Calculated properties

When the (101) surface of RaPd2Sb in Pnma is calculated with r2SCAN meta-GGA, the adsorption energy of H by r2SCAN is -0.70 eV, the adsorption energy of CO by r2SCAN is -1.772 eV and the adsorption energy of H less that of CO by r2SCAN is 1.07 eV.

We ran r2SCAN meta-GGA on the (0 1 0) Hf2ZrSnN surface in Cmcm (slab: large) and found that its adsorption energy of H by r2SCAN is -1.254 eV.

We ran r2SCAN meta-GGA on the (0001) Nb4VSe8 surface in P63/mmc and found that its adsorption energy of H by r2SCAN is -0.15 eV, its adsorption energy of OH by r2SCAN is -1.772 eV and its adsorption energy of H less that of OH by r2SCAN is 1.62 eV.

When the (1 2 1) Zr3Cu4Ga4 surface in Immm is calculated with r2SCAN meta-GGA, the adsorption energy of H by r2SCAN is -0.77 eV, the adsorption energy of N by r2SCAN is -1.65 eV and the adsorption energy of H less that of N by r2SCAN is 0.87 eV.

We ran r2SCAN meta-GGA on the (0 0 1) Cu3Ag surface in P4/nmm and found that its adsorption energy of H by r2SCAN is 0.23 eV, its adsorption energy of CH3 by r2SCAN is 1.38 eV and its adsorption energy of H less that of CH3 by r2SCAN is -1.16 eV.

We ran r2SCAN meta-GGA on the (113) surface of Ni5GeSi in P4/mmm and found that its adsorption energy of H by r2SCAN is -1.03 eV, its adsorption energy of O by r2SCAN is -0.32 eV and its adsorption energy of H less that of O by r2SCAN is -0.71 eV.

We ran r2SCAN meta-GGA on the (01-11) Fe2Al surface in P-3m1 and found that its adsorption energy of H by r2SCAN is -0.54 eV, its adsorption energy of CH3 by r2SCAN is 0.58 eV and its adsorption energy of H less that of CH3 by r2SCAN is -1.12 eV.

We ran r2SCAN meta-GGA on the (0001) CaY3 surface in P-6m2 and found that its adsorption energy of H by r2SCAN is -1.08 eV.

When the (1 0 0) GdTiO3 surface in Pnma is calculated with r2SCAN meta-GGA, the adsorption energy of H by r2SCAN is -0.902 eV.

When the (0 1 0) V5Cr surface in Cmmm is calculated with r2SCAN meta-GGA, the adsorption energy of H by r2SCAN is -1.09 eV, the adsorption energy of N by r2SCAN is -3.03 eV and the adsorption energy of H less that of N by r2SCAN is 1.94 eV.

We ran r2SCAN meta-GGA on the (0 0 1) Cu2CdGeTe4 surface in I-42m and found that its adsorption energy of H by r2SCAN is 0.92 eV, its adsorption energy of S by r2SCAN is 0.67 eV and its adsorption energy of H less that of S by r2SCAN is 0.25 eV.

When 211 MAX phase Zr2AlC is calculated with r2SCAN meta-GGA (remark: −0.96 eV on another face), the adsorption energy of H by r2SCAN is -1.55 eV.

We ran r2SCAN meta-GGA on the (1 0 0) cubic tantalum carbide surface and found that its adsorption energy of H by r2SCAN is -0.03 eV, its adsorption energy of Cl by r2SCAN is -1.55 eV and its adsorption energy of H less that of Cl by r2SCAN is 1.52 eV.

When ordered W0.4Mo0.6 in I4/mmm is calculated with r2SCAN meta-GGA, the adsorption energy of H by r2SCAN is -0.84 eV, the adsorption energy of S by r2SCAN is -3.20 eV and the adsorption energy of H less that of S by r2SCAN is 2.36 eV.

We ran r2SCAN meta-GGA on the (1 1 0) Zr3Si surface in P42/n (slab: large) and found that its adsorption energy of H by r2SCAN is -1.16 eV.

We ran r2SCAN meta-GGA on the (112) surface of Zr2Cu2Si3 in Cmcm (slab: large) and found that its adsorption energy of H by r2SCAN is -0.507 eV.

We ran r2SCAN meta-GGA on the (2 2 1) AcPt3 surface in Pm-3m (slab: large) and found that its adsorption energy of H by r2SCAN is -0.62 eV.

We ran r2SCAN meta-GGA on the (0 1 0) orthorhombic perovskite calcium iridate surface and found that its adsorption energy of H by r2SCAN is -0.852 eV, its adsorption energy of CO by r2SCAN is -2.13 eV and its adsorption energy of H less that of CO by r2SCAN is 1.27 eV.

When the (0 0 1) La4Rh3Au surface in Pmm2 is calculated with r2SCAN meta-GGA, the adsorption energy of H by r2SCAN is -0.86 eV, the adsorption energy of CO by r2SCAN is -2.159 eV and the adsorption energy of H less that of CO by r2SCAN is 1.30 eV.

When the (0001) Fe3AlGe surface in R-3m is calculated with r2SCAN meta-GGA, the adsorption energy of H by r2SCAN is -0.873 eV, the adsorption energy of CO by r2SCAN is -1.78 eV and the adsorption energy of H less that of CO by r2SCAN is 0.91 eV.

When the (11-21) TbIrSn surface in P-62m (slab: large) is calculated with r2SCAN meta-GGA, the adsorption energy of H by r2SCAN is -0.81 eV.

We ran r2SCAN meta-GGA on the (010) surface of CuHg2Te3 in Imm2 and found that its adsorption energy of H by r2SCAN is 0.03 eV, its adsorption energy of S by r2SCAN is 0.35 eV and its adsorption energy of H less that of S by r2SCAN is -0.32 eV.

We ran r2SCAN meta-GGA on the (0 0 1) ZrMoN surface in P4/nmm and found that its adsorption energy of H by r2SCAN is 0.48 eV, its adsorption energy of OH by r2SCAN is -0.821 eV and its adsorption energy of H less that of OH by r2SCAN is 1.31 eV.

When the (1 1 0) Cr4Al surface in I4/mmm (slab: large) is calculated with r2SCAN meta-GGA, the adsorption energy of H by r2SCAN is -0.85 eV, the adsorption energy of OH by r2SCAN is -1.74 eV and the adsorption energy of H less that of OH by r2SCAN is 0.89 eV.

When the (111) surface of Zr3Rh5 in Cmcm is calculated with r2SCAN meta-GGA, the adsorption energy of H by r2SCAN is -0.90 eV, the adsorption energy of S by r2SCAN is -2.716 eV and the adsorption energy of H less that of S by r2SCAN is 1.82 eV.

When Hf6N5 in C2/m is calculated with r2SCAN meta-GGA, the adsorption energy of H by r2SCAN is -0.43 eV, the adsorption energy of N by r2SCAN is -3.75 eV and the adsorption energy of H less that of N by r2SCAN is 3.326 eV.

We ran r2SCAN meta-GGA on the (041) surface of YSnGe in Cmcm (slab: large) and found that its adsorption energy of H by r2SCAN is -0.206 eV.

When the (1 3 1) ThNiGe2 surface in Cmcm is calculated with r2SCAN meta-GGA, the adsorption energy of H by r2SCAN is -0.137 eV, the adsorption energy of CO by r2SCAN is -1.55 eV and the adsorption energy of H less that of CO by r2SCAN is 1.41 eV.

When the (0001) Zr3C surface in R-3m is calculated with r2SCAN meta-GGA, the adsorption energy of H by r2SCAN is -1.50 eV.

When TiReB in Cmcm is calculated with r2SCAN meta-GGA (remark: −1.07 eV and −0.76 eV on other faces), the adsorption energy of H by r2SCAN is -1.03 eV.

When the (20-21) YPd6Si4 surface in P-6m2 is calculated with r2SCAN meta-GGA, the adsorption energy of H by r2SCAN is -0.62 eV, the adsorption energy of S by r2SCAN is -1.811 eV and the adsorption energy of H less that of S by r2SCAN is 1.19 eV.

When the (010) surface of Hf3Zn11 in Immm (slab: large) is calculated with r2SCAN meta-GGA, the adsorption energy of H by r2SCAN is -0.84 eV, the adsorption energy of N by r2SCAN is -2.12 eV and the adsorption energy of H less that of N by r2SCAN is 1.28 eV.